Computed values

crystal & system & method & remark & energy relative to the bulk monoclinic (P21/c) phase and free H2O at 0 K [meV per cation] \\
\hline
a free-standing (101) film of 5 cation layers cut from tetragonal (P42/nmc) Hf0.5Zr0.5O2 & indexed on a 3.6 × 3.6 × 5.2 Å cell, Hf and Zr in alternate planes, with 4 H2O taken up on each face per 45 Å² cell & r2SCAN on r2SCAN+rVV10 geometries & not checked against measurements; it may have no barrier to the lower form; only metastable & 23.6 \\